| formula | space group | case | functional | remark | E_surf [J/m^2] |
|---|---|---|---|---|---|
| monoclinic RbO2F2(010) | C2/m | 6.6 Å slab | HSE | doubtful: it includes the strain energy of another functional's geometry | 0.0 |
| monoclinic Cu2RuY8(110) | C2/m | 9.6 Å slab | HISS | doubtful: it includes the strain energy of another functional's geometry | 1.2 |